Calculated properties

L12 TiZn3 [Pm-3m] was studied in r²SCAN, where its phonon-limited resistivity at 300 K along the best direction in r2SCAN equals 18.83 μΩ cm, its ratio of the highest to the lowest resistivity by direction in r2SCAN equals 1, its phonon-limited resistivity at 77 K by Ziman's formula in r2SCAN equals 2.69 μΩ cm, its rise of the phonon-limited resistivity with temperature at 300 K in r2SCAN equals 0.37 % per K, its Drude lifetime of the electrons at 300 K in r2SCAN equals 10.1 fs and its plasma energy in r2SCAN equals 5.08 eV.
Within r²SCAN, Pb₂SiS₄ [Ibam] is found to have a net magnetic moment of 0.00 μB/atom.
InThLa₂ [P4/mmm] was studied in r²SCAN, where its formation energy equals -0.29 eV/atom.
CoTe₂ [Pnnm] was studied in LDA, where its formation energy equals -0.26 eV/atom. Measurements on it find a formation enthalpy of -19.5 kcal/mol, or -0.282 eV/atom (measured at 603-723 K, corrected to 298 K with estimated heat capacity change, emf cell).